First-principles data

Crystal, Symmetry, System, Functional, Remark, Result
a single Cl adatom on Au(100), -, -, transition-state theory on PBEsol with r2SCAN+rVV10's prefactor, the same calculation in r2SCAN+rVV10 missed its lab check on barriers, k_hop per path along the easiest direction (T = 25 °C) 9.8e+09 s⁻¹; k_hop per path along the easiest direction (T = 100 °C) 3.1e+10 s⁻¹; k_hop per path along the easiest direction (T = 250 °C) 1.1e+11 s⁻¹
reaction Al(N(CH3)2)(acac)* → Al(N(CH3)2)* + acac* on Al-terminated Ni2Al3(10-11), -, acac: acetylacetonate, optB88-vdW//rev-vdW-DF2, the same calculation in rev-vdW-DF2 missed its lab check, "intrinsic activation energy of the surface step, from the adsorbed reactant 1.15 eV"
amorphous In-Ga oxide (In:Ga = 1:2), -, "O atom (bonded to 2 In and 1 Ga at 1.78 to 2.12 Å), defect-free, quenched sample 8", r²SCAN, such values missed their lab check; a learned potential made the glass, NQCC C_Q for ¹⁷O 5.60 MHz; quadrupolar asymmetry 0.50
gas-phase dissociative electron attachment e⁻ + GaPhCl2 → GaPhCl + Cl⁻, -, -, CCSD(T)//ωB97X-D3(BJ), not checked against measurements, "E_th (thermochemical, 0 K) 0.92 eV"
"GaN(0001), with three Cl for every four top Ga atoms", -, "one impact of a neutral 25 eV Kr atom, incident along the normal, on a line that passes 1.42 Å from Cl 1.8 Å above the top and 0.16 Å from Ga 0.1 Å below the top, slab at 0 K, at the moment of the greatest force on the projectile", PBEsol on r2SCAN geometries, "not checked against measurements; one trajectory, not a mean", potential energy relative to the slab at rest and the projectile at infinity 8.87 eV
the reaction CH3CCHCCH2* → CH2CCHCCH2* + H* on Al/Cu-terminated η2-CuAl(001) (axes b < c < a), -, -, r2SCAN+rVV10//rev-vdW-DF2, not checked against measurements, "reaction energy E_rxn, non-interacting separate adsorbates 0.57 eV"
4H-silicon carbide, -, "pair made of silicon-site vanadium and the hydrogen interstitial, quasi-cubic Si site, spin moment 1 μB in charge state +1 and 2 μB in charge state 0", HISS, such values missed their lab check, "reorganisation energy λ for q = +1, starting at the q = 0 equilibrium geometry 0.56 eV; Huang–Rhys factor in charge state +1, starting from the geometry of charge state 0 14; energy of the effective phonon mode at charge +1, 1D configuration coordinate for the +1/0 transition 36 meV; reorganisation energy λ for q = 0, starting at the q = +1 equilibrium geometry 0.59 eV; Huang–Rhys factor in charge state 0, starting from the geometry of charge state +1 16; energy of the effective phonon mode at charge 0, 1D configuration coordinate for the +1/0 transition 32 meV"
NH3 + O → NH2 + OH reaction with all species adsorbed on Si/Ti-terminated Ti5Si3(0001), -, -, harmonic transition-state theory on RPBE//rev-vdW-DF2, the program warned about an electronic state, log10 of the backward rate constant in site⁻¹ s⁻¹ at 300 °C and unit coverages 5.0
amorphous HfF4 (a-HfF4), -, "ligand transfer F* + Zn(CH3)2 → CH3* + ZnF(CH3), which hands CH3 to a top Hf atom (originally bonded to 6 F), 1.39 nm² supercell", ωB97M-V//r2SCAN+rVV10, not checked against measurements; one site of one small amorphous model, "pre-reaction adsorption energy, negative for a bound state -0.62 eV; ΔE_r from isolated reactants to desorbed products 1.19 eV; ΔE_rxn (separated reactants → adsorbed products, before desorption) -0.67 eV; desorption energy of the volatile product 1.87 eV"
amorphous In-Ga oxide (In:Ga = 1:5), -, "O atom (bonded to 1 In and 2 Ga; 2.98 Å from the defect) at an O vacancy holding two H (charge +2; as one H on metal and a hydroxyl; the missing O was bonded to 3 Ga; nearest metals Ga at 1.8 Å, Ga at 2.1 Å, Ga at 2.1 Å, Ga at 3.1 Å and Ga at 3.6 Å)", r²SCAN, "not checked against measurements; a learned potential made the glass; without the cell's charged background, about 0.2 eV higher per unit of positive charge; with the core hole its sign may differ", "O 1s binding energy shift without final-state effects, relative to the O average in the defect-free film 0.10 eV; initial-state O 1s core-level binding energy shift relative to the same atom in the defect-free structure 0.36 eV"
reaction Mo((CH3)3CN)2Cl2* → Mo(CH3C(CH2)(CH3)N)((CH3)3CN)Cl2* + H* on Mo(110) precovered with 11.4 Si per nm², -, supercell area of 1.75 nm², harmonic transition-state theory on r2SCAN+rVV10//rev-vdW-DF2, "the same calculation in rev-vdW-DF2 missed its lab check on clean surfaces' barriers; the surface itself rearranges; may be too fast, as any rise to the separated fragments isn't counted", base-10 logarithm of the reactive sticking coefficient at 300 °C 0.0
bare Ir(111), -, "band of the rock of CH3 bonded to C (mixed with the wag of CH2 bonded to C and Zn; the 2nd highest in wavenumber of 3 such; one mode per cell) at the reacting site after the step ZnEt2 → ZnEt* + Et*, 1.0 nm² cell", rev-vdW-DF2, such values missed their lab check in r2SCAN+rVV10; the product may have lower forms, harmonic normal-mode frequency 1105 1/cm
β-Si3N4, P63/m, "C on Si's site next to Ge on Si's site, net spin 0 μB at charge 0 and 1 μB at charge -1, in a metastable form at charge 0", HISS, such values missed their lab check, "reorganisation energy λ for q = 0, starting at the q = -1 equilibrium geometry 1.62 eV; Huang–Rhys factor in charge state 0, starting from the geometry of charge state -1 21; energy of the effective phonon mode at charge 0, 1D configuration coordinate for the 0/-1 transition 73 meV; energy of the effective phonon mode at charge -1, 1D configuration coordinate for the 0/-1 transition 42 meV; FWHM at 0 K of the luminescence from hole capture by a centre of charge -1 0.46 eV"
titanium monosilicide (TiSi), "Pnma, No. 62", "unsupported 0.91-nm-thick nanosheet with (010) faces, made, 5-layer slab at 300 K, current in the [001] direction", RPBE on rescaled r2SCAN geometries, not checked against measurements; very sensitive to the Fermi level, conductance per unit width in the ballistic limit 1.78 G₀/nm; Sharvin conductance per unit cross section G_Sh/A 0.150 ×10¹⁵ S/m²; ballistic conductance per unit area normalised by its bulk value 0.640; conductivity relative to bulk at the same constant relaxation time 0.323
"regular Si-N bond at the nitrogen-treated SiO2/4H-SiC interface, polar faces", -, "0.3 Å into the amorphous SiO2 from interface 1, the Si face, (0001), of 4H-SiC against nitrided SiO2, total charge 0, reaction: among the atoms of Si-N + HCl, a step that breaks Si-C and Cl-H and forms Si-Cl, Si-C and N-H", r2SCAN+rVV10, "one path at one site in one model; a more direct path may be much lower; more than one step, with one saddle converged; not checked against measurements", apparent reaction barrier measured from the isolated neutral site and gaseous HCl 1.93 eV
AlH2Cp adsorbed on Al-terminated D023-ZrAl3(110), -, -, detailed balance with unit sticking on r2SCAN+rVV10//rev-vdW-DF2, the same calculation in rev-vdW-DF2 missed its lab check on binding energies, log10(k_d/s⁻¹) for desorption at 200 °C -9.7; log10(k_d/s⁻¹) for desorption at 300 °C -4.9; log10(k_d/s⁻¹) for desorption at 400 °C -1.6
"TiN(100) slab, bare before N was replaced by 3 F at 8.4 per nm²", -, "recoil ejection of F from the surface, outermost F atom with 1 F-Ti bond to the surface, recoil along the outward surface normal, 0.71 nm² cell, 0 K", r2SCAN molecular dynamics, not checked against measurements; the fragment may still share charge with the slab where its flight was stopped, recoil energy at the ejection threshold 7.39 eV; ratio of the recoil energy threshold to the removal energy with atoms held fixed 1.17
bare Co(0001), -, "C atom (in C2H5Zn; bonded to 2 H, C and Zn) of the adsorbed product of the step ZnEt2 → ZnEt* + Et*, coverage 1.19 per nm²", RPBE ΔSCF on r2SCAN+rVV10 geometries, not checked against measurements; the product may have lower forms; the hole is probably overscreened in this small cell, "core-level C 1s binding-energy shift (relative to C bonded to 2 H, C and Zn in gaseous ZnEt2, after adding the adsorbate-free surface's work function) -1.28 eV"
wurtzite aluminum nitride, "P63mc, No. 186", "aluminum-site gold (Au_Al), total magnetic moment 2 μB for q = 0 and 1 μB for q = -1", DD-r2SCAN, "from an extrapolated curve; such barriers missed their lab check, and real ones can be far lower", "classical activation energy for hole capture at charge -1, from the CC diagram 1.95 eV"
reaction Ti(CH3)2Cp2(g) + 31/3 SiH2Cl2(g) → TiSi2(s) + 25/3 SiCl2(g) + 6 C2H4(g) + 13/3 H2(g) + 4 HCl(g), -, -, ωB97M-V with measured sublimation enthalpies and rev-vdW-DF2's formation energy of the solid, this method missed its lab check, reaction enthalpy at 298 K 15.53 eV
(110)-oriented aluminum with 2.2 × 10¹⁴ fluorine atoms/cm² added to its bare surface, -, "recoil ejection of AlF from the surface, surface-normal impulse toward the vacuum on all of AlF, linked to the slab by 7 Al–Al bonds, its Al located 1.67 Å below the uppermost atom, 0.90 nm² cell at 0 K", r2SCAN molecular dynamics, this method missed its lab check on differences between elements' cohesive energies; the threshold for a recoil of one of its atoms alone could be quite different, recoil energy at the ejection threshold 2.48 eV; ratio of the recoil energy threshold to the removal energy with atoms held fixed 1.09
gaseous GaBr3(CO), -, name: tribromo(carbonyl)gallium, G0W0@ωB97X-D3(BJ)//ωB97X-D3(BJ), not checked against measurements, "binding energy of the occupied level numbered 2 from the HOMO, degenerate sets counted once 11.0 eV; binding energy of the occupied level numbered 3 from the HOMO, degenerate sets counted once 11.3 eV; binding energy of the occupied level numbered 4 from the HOMO, degenerate sets counted once 12.5 eV; binding energy of the occupied level numbered 5 from the HOMO, degenerate sets counted once 14.4 eV; binding energy of the occupied level numbered 6 from the HOMO, degenerate sets counted once 17.3 eV; binding energy of the occupied level numbered 7 from the HOMO, degenerate sets counted once 18.4 eV"
clean α-MoO3(010) surface with an adsorbed Co_5 cluster, -, "most stable structure located, not reacted with the substrate", GGA-PBEsol, the same calculation in r2SCAN+rVV10 missed its lab check; an atom lies within the surface; includes the cost of raising sunken adatoms to the surface; the flat form isn't level, energy per atom to break the cluster up completely into isolated adatoms on the surface -0.44 eV
alpha-quartz germanium dioxide, -, "fluorine–hydrogen complex (F_O–H_i), charge +1, spin 1/2, about C1 symmetry, nucleus: F with 1 Ge at 1.72 Å, part of the defect, 3.08 Å from the atom with the most spin", PBEsol on HSE06 geometries, this charge is never the stable one; in a test radical the isotropic part was over 25% off the all-electron value, isotropic part of the fluorine-19 hyperfine coupling 12.2 MHz; axial component b of the fluorine-19 hyperfine interaction (A∥ = a_iso + 2b) 1.29 MHz